* Sc4GeCBi (space group P21/m): MS-B86bl electronic density of states near the Fermi level (within about 0.4 eV) 0.600 states/eV per atom
* Sn2Al3RhLa3 (space group P31m, #157), Sb substituting for Sn, on 1 of 6 sublattice sites: HISS electronic density of states near the Fermi level (within about 0.4 eV) 0.337 states/eV per atom
* Ta4NbV3C8 (space group Pmm2), neutral Ta vacancy (site 2 of 3), 32-atom cell: r2SCAN electronic density of states near the Fermi level (within about 0.4 eV) 0.337 states/eV per atom
* Nb3Si2 (space group P4/mbm, #127): r2SCAN electronic density of states near the Fermi level (within about 0.4 eV) 0.543 states/eV per atom
* NiLaO3 (space group R-3c, #167): r²SCAN+rVV10 electronic density of states near the Fermi level (within about 0.4 eV) 0.116 states/eV per atom, degree of spin polarisation around EF 88.98 %, largest atomic spin magnetic moment 1.002 Bohr magnetons
* ordered VW2.5Mo2.5 (space group C2/m, #12), neutral Mo vacancy (site 3 of 3), supercell of 36 atoms: PBEsol electronic density of states near the Fermi level (within about 0.4 eV) 0.590 states/eV per atom
* Cu6Mg6Ca (space group C2/m, #12), neutral Cu vacancy (site 1 of 2), supercell of 26 atoms: LDA electronic density of states near the Fermi level (within about 0.4 eV) 0.406 states/eV per atom
* A15 Mo3Si (space group Pm-3n), Gd substituting for Mo, 1 in 24: r2SCAN electronic density of states near the Fermi level (within about 0.4 eV) 0.468 states/eV per atom, degree of spin polarisation around EF -1.51 %, net spin magnetization integrated over the cell 6.917 Bohr magnetons, largest atomic spin magnetic moment 6.964 Bohr magnetons
* bcc iron (space group Im-3m, #229), substitutional Sb, on 1 of 32 sublattice sites: TM electronic density of states near the Fermi level (within about 0.4 eV) 0.847 states/eV per atom, degree of spin polarisation around EF 29.55 %, net spin magnetization integrated over the cell 67.47 Bohr magnetons, largest atomic spin magnetic moment 2.253 Bohr magnetons
* Ni3Cu2Ge2 (space group R-3m, #166): LDA electronic density of states near the Fermi level (within about 0.4 eV) 0.468 states/eV per atom
* Sn3Cu10 (space group P6_3/m, #176), Bi substituting for Sn, on 1 of 6 sublattice sites: vdW-DF-C09 electronic density of states near the Fermi level (within about 0.4 eV) 0.245 states/eV per atom
* Cu4IrHf (space group F-43m, #216): LDA electronic density of states near the Fermi level (within about 0.4 eV) 0.586 states/eV per atom